DFT results

Ti in P6/mmm by DFT (PBE) → lattice parameter along the a axis 4.581 Å, lattice parameter c 2.832 Å, crystallographic density Dx 4.634 g/cm^3, average nearest-neighbor distance 2.707 Å; vs observed: a = 4.625, c = 2.813 Å (ω); Ti (α, hcp, P63/mmc): density 4.507 g/cm³
V2HfTa2C5 in Immm by r2SCAN meta-GGA → lattice parameter along the a axis 3.105 Å, cell parameter along the b axis 4.410 Å, lattice parameter c 15.44 Å, crystallographic density Dx 11.03 g/cm^3, average nearest-neighbor distance 2.145 Å, shortest Ta–X distance (X in the first shell) 2.167 Å
Ti5C2N3 in I4/mmm by DFT (PBE) → lattice parameter along the a axis 3.026 Å, lattice parameter c 21.42 Å, crystallographic density Dx 5.168 g/cm^3, average nearest-neighbor distance 2.131 Å, shortest C–X distance (X in the first shell) 2.120 Å, largest C–ligand distance in the first coordination shell 2.149 Å
Laves phase CsBi2 in Fd-3m by r2SCAN meta-GGA → lattice parameter along the a axis 9.790 Å, crystallographic density Dx 7.800 g/cm^3, average nearest-neighbor distance 3.660 Å; vs observed: a = 9.76 Å (C15 Cu2Mg type)